We ran RPBE on rescaled PBEsol geometries on gold as a solute on the (111) face of nickel (Ni) (space group Fm-3m, no. 225) (unreconstructed, with the A step (close-packed, with a square microfacet), on the vicinal (557) surface with terraces 12.0 Å wide, one Au per 7.3 Å of step, with Au as an adatom on the terrace, in an fcc hollow) and found that its magnetic moment on the Au atom is 0.1 Bohr magnetons. When Au interstitial migration in titanium disilicide (TiSi2) (space group Fddd, no. 70) (axes a < b < c) is calculated with r2SCAN, the Au magnetic moment at the saddle point is 0.0 Bohr magnetons, the V_rel (saddle point) is 28.1 Å3, the minimum Au-Si distance at the transition state is 2.29 angstrom and the minimum Au-Ti distance at the transition state is 2.56 angstrom.